DFT results

Q: What does DFT-PBE give for L21 AuCuZn₂ (+1% uniaxial strain along [111])?
A: The N(E) within ~0.2 eV of EF is 0.246 states/eV per atom and the average Fermi velocity is 13.57 10⁵ m/s.

Task: estimate the DFT (LDA) result for orthorhombic TiOHCl (space group Pmm2, #25) (+1.6% biaxial strain in the (001) plane, other dimensions held).
Answer: N(E) within ~0.2 eV of EF 0.618 states/eV per atom, average Fermi velocity 1.713 10⁵ m/s, spin polarisation near the Fermi level -19.91 % and maximum site-projected spin moment 0.184 μB

Q: What does revPBE give for α-zirconium (-0.5% uniaxial strain along [0001])?
A: The N(E) within ~0.2 eV of EF is 1.008 states/eV per atom and the average Fermi velocity is 2.912 10⁵ m/s.

Task: estimate the DFT-PBE result for L12 Pt3Sn (space group Pm-3m) (at 6 GPa).
Answer: N(E) within ~0.2 eV of EF 0.294 states/eV per atom, average Fermi velocity 3.086 10⁵ m/s, free-carrier plasma energy averaged over all directions 2.324 eV and ρ × λ (directional average) 30.99 10⁻¹⁶ Ω m²

Task: estimate the RPBE result for tetragonal Ca₂ScMnBi₄ (space group P-4m2, #115).
Answer: N(E) within ~0.2 eV of EF 0.619 states/eV per atom, spin polarisation near the Fermi level -59.09 % and maximum site-projected spin moment 4.216 μB

Task: estimate the DFT-PBE result for Al2NP (space group P-4m2) (+2.4% biaxial strain in the (110) plane) (remark: doubtful).
Answer: N(E) within ~0.2 eV of EF 0.090 states/eV per atom

Q: What does revPBE give for HfWO4 (space group P4/mmm) (-1.5% uniaxial strain along [001])?
A: The N(E) within ~0.2 eV of EF is 0.603 states/eV per atom.

Q: What does r2SCAN+rVV10 give for PtNi3Al4 (space group P4/mmm) (+2% biaxial strain in the (100) plane)?
A: The N(E) within ~0.2 eV of EF is 0.405 states/eV per atom.

Task: estimate the rev-vdW-DF2 result for WReTe4 (space group P-6m2) (at 4 GPa).
Answer: N(E) within ~0.2 eV of EF 0.605 states/eV per atom, spin polarisation near the Fermi level 11.35 % and maximum site-projected spin moment 0.273 μB

Q: What does DFT-PBEsol give for tetragonal HfZrC₂ (space group P4/mmm, #123)?
A: The N(E) within ~0.2 eV of EF is 0.142 states/eV per atom.

Task: estimate the WC result for tetragonal TiNiCuAl (space group P4mm, #99) (+2.4% biaxial strain in the (001) plane, other dimensions held).
Answer: N(E) within ~0.2 eV of EF 0.847 states/eV per atom, average Fermi velocity 3.438 10⁵ m/s, spin polarisation near the Fermi level 15.21 % and maximum site-projected spin moment 0.279 μB

Task: estimate the DFT (LDA) result for body-centered cubic potassium.
Answer: N(E) within ~0.2 eV of EF 0.715 states/eV per atom and average Fermi velocity 8.302 10⁵ m/s